B1 BaS, (001) plane strained biaxially by +2.4%
functional: GW (G0W0@PBEsol)
calculated smallest direct gap: 3.572 eV
expt.: unstrained BaS (NaCl type, Fm-3m): smallest direct gap = 3.94 eV (single crystal, 2 K, direct gap at X point)

wurtzite MgO, in the unit cell of ZnO
functional: RPBE
calculated smallest direct gap: 3.386 eV
expt.: unstrained MgO (Fm-3m): band gap = 7.77 eV